Task: estimate the r2SCAN result for the (100) surface of MgHg3ZnTe5 [Imm2] (9.1 Å film).
Answer: calculated band gap 1.32 eV

Task: estimate the r²SCAN+D3(BJ) result for a neutral Se vacancy (site 1 of 2) in Hf2SSe2Te [P3m1, No. 156] (calculated in a cell of 24 atoms) (remark: doubtful).
Answer: average DOS within approximately ±0.4 eV of the Fermi level 0.304 states/eV per atom

Q: What does PBEsol give for the (110) facet of YHg [Pm-3m, No. 221] (15.6-Å-thick slab)?
A: The specific surface energy is 1.03 J/m2.

Q: What does PBEsol give for BaSrMn2O6 [P-6m2, No. 187] (remark: not the ground state)?
A: The formation energy is -2.33 eV atom⁻¹.

Q: What does PBE give for RbSnBr3 [R-3m, No. 166]?
A: The a-axis lattice constant is 8.297 angstrom, the lattice parameter c is 10.15 angstrom, the density ρ is 3.652 g/cm3, the mean NN distance is 3.176 angstrom and the average distance d_avg from Rb to the 12 nearest atoms is 4.148 angstrom.

Task: estimate the optB88-vdW result for the (101) facet of AuTl2 [I4/mcm, No. 140] (11.4-Å-thick slab).
Answer: workfunction 3.63 eV

Q: What does PET-MAD-S 1.6 (machine-learned potential) give for the (010) surface of NbTaSi2 [Amm2] (6.5 Å film)?
A: The specific surface energy is 2.29 J/m2.

Q: What does PBE give for the (100) surface of α-cristobalite SiO2 [P41212] (10.2 Å film)?
A: The specific surface energy is 1.89 J/m2.
When SiO2 (amorphous) is measured, the mean surface energy is 0.26 J/m² (296 K, total surface energy (enthalpy), heat of solution).

Task: estimate the MACE-MPA-0 (machine-learned potential) result for Sn2BiSb3Te8 [Pm, No. 6].
Answer: Hill-averaged shear modulus GH 9.02 GPa, Hill Young's modulus EH 24.85 GPa, highest zone-center phonon frequency of the computed cell 140.0 cm⁻¹, isotropic Poisson ratio (VRH) 0.378, vL (polycrystal) 2.627 km s⁻¹ and isotropic aggregate VS 1.162 km s⁻¹

Q: What does rVV10 give for a sheet of AgCdSb3 [I4mm] (3 layers) (remark: doubtful)?
A: The workfunction is 4.80 eV.

Q: What does PBEsol give for the (010) facet of MnFeCo2 [Imm2, No. 44] (8.0-Å-thick slab)?
A: The specific surface energy is 2.65 J/m2.

Q: What does PBEsol give for Cl incorporated on the Te sublattice (site 2 of 5) in ordered Sb2Te2.5Se0.5 [P1, No. 1] (substituted fraction x = 1/20)?
A: The a-axis lattice constant is 4.252 angstrom, the lattice constant b is 7.337 angstrom, the lattice parameter c is 10.17 angstrom, the avg. dopant–NN distance (3 neighbors) is 2.936 angstrom and the change in cell volume per atom is 0.510 %.

Q: What does PBEsol give for the (100) facet of Al2B3N5 [C2, No. 5] (9.4-Å-thick slab)?
A: The specific surface energy is 2.43 J/m2.

Task: estimate the PBE result for ordered Sr0.5Ca0.5Si2 [P2/c, No. 13] (remark: doubtful: it includes the strain energy of another functional's geometry).
Answer: mixing energy relative to SrSi2 and CaSi2 in the I41/amd structure 5.670 meV atom⁻¹

Task: estimate the LDA result for a neutral Al vacancy in ordered Ga0.75Al0.25P [Pmm2, No. 25] (32-atom host supercell, chemical potentials taken from the elemental phases) (remark: doubtful: it includes the strain energy of another functional's geometry).
Answer: defect formation enthalpy ΔHf 4.97 eV

Q: What does SevenNet-0 (machine-learned potential) give for Ba4Zr2TiNbO12 [I4/mmm, No. 139]?
A: The B0 is 149 GPa.

Q: What does PBE give for RuCoNi2PtAl5 [Amm2, No. 38]?
A: The formation energy is -0.72 eV atom⁻¹.

Q: What does PBE give for Os3RuP8 [C2/m] (remark: doubtful: it includes the strain energy of another functional's geometry)?
A: The mixing energy relative to RuP2 and OsP2 in the Pnnm structure is -1.125 meV atom⁻¹.

Q: What does PBE+D3(BJ) give for Ca2P [R-3m, No. 166] (at a (0001) biaxial strain of -1%)?
A: The average DOS within approximately ±0.4 eV of the Fermi level is 0.519 states/eV per atom.

Q: What does r²SCAN+rVV10 give for P incorporated on the Se sublattice (site 4 of 6) in NbWSe3Te [Pm, No. 6] (16.7% P substitution)?
A: The average DOS within approximately ±0.4 eV of the Fermi level is 0.388 states/eV per atom.

Task: estimate the PBE result for a neutral O vacancy (site 3 of 3) in theta-Al2O3 (in the aluminum-rich limit, using a cell of 30 atoms) (remark: doubtful: it includes the strain energy of another functional's geometry).
Answer: defect formation enthalpy ΔHf 1.62 eV

Q: What does PET-MAD-S 1.6 (machine-learned potential) give for a neutral As antisite on the Sb site in Al3As2Sb [P3m1, No. 156] (54-atom host supercell, chemical potentials taken from the elemental phases)?
A: The defect formation enthalpy ΔHf is -0.83 eV.

Q: What does PBEsol give for the (100) surface of HfMoSi [Pnma] (6.9 Å film)?
A: The workfunction is 3.33 eV.

Task: estimate the rev-vdW-DF2 result for a neutral Mo vacancy (next to 2 S, 2 Se and 2 Te) in Mo4S3Se2Te3 [Cm, No. 8] (24-atom host supercell, chemical potentials taken from the elemental phases).
Answer: defect formation enthalpy ΔHf 4.38 eV